First-principles data

SrRh2GeAs (#107) was studied in r2SCAN meta-GGA, where its formation energy equals -0.87 eV per atom.